| Formula | Case | Theory | Remark | Result |
|---|---|---|---|---|
| model 4 of a 4H-SiC slab with SiO$_{2}$-covered polar surfaces | regular C-C bond with added 2 F (charge 0; 0.4 Å into the 4H-SiC from the interface at the Si face (0001) of 4H-SiC; nearest its centre are C at 1.2 Å, C at 1.2 Å and F at 1.3 Å) in a stack | PBEsol on HSE06 geometries | atoms' shifts narrowly missed their lab check; one small model of the interface; a bond of the stack has broken; the named bond stays whole, and another breaks | initial-state C 1s BE shift due to the defect for the atom with the lower of 2 distinct values 1.2 Å from its center -0.63 eV; defect-induced C 1s core-level binding energy shift (initial-state approximation, single atom at 1.2 Å from the defect centre, higher-valued of 2 groups there) 1.63 eV; initial-state contribution to the defect-induced Si 2p binding-energy shift of an atom 2.2 Å from the defect's center 0.09 eV; initial-state contribution to the defect-induced C 1s binding-energy shift of an atom 2.4 Å from the defect's center 0.03 eV; initial-state contribution to the defect-induced C 1s binding-energy shift of an atom 2.5 Å from the defect's center -0.21 eV; initial-state contribution to the defect-induced O 1s binding-energy shift of an atom 2.7 Å from the defect's center -0.27 eV |
| 4H-SiC(0001)/Al$_{2}$O$_{3}$ interface structure | C dangling bond (backed by three Si) with added F (charge 0; 0.4 Å into the 4H-SiC from the interface at the C face (000-1) of 4H-SiC; nearest its centre are C at 0.7 Å, F at 0.7 Å and Si at 2.1 Å) in a stack | PBEsol on HSE06 geometries | atoms' shifts narrowly missed their lab check; one small model of the interface; includes a wider rearrangement of the stack | initial-state contribution to the defect-induced C 1s binding-energy shift of an atom 3.1 Å from the defect's center 0.06 eV; initial-state contribution to the defect-induced O 1s binding-energy shift of an atom 3.3 Å from the defect's center -0.23 eV; initial-state contribution to the defect-induced Al 2p binding-energy shift of an atom 3.4 Å from the defect's center 0.23 eV; initial-state contribution to the defect-induced C 1s binding-energy shift ΔE$_{B}$, averaged over 2 atoms at a distance of 3.5 Å from the defect center 0.11 eV; initial-state contribution to the defect-induced C 1s binding-energy shift of an atom 3.6 Å from the defect's center 0.21 eV |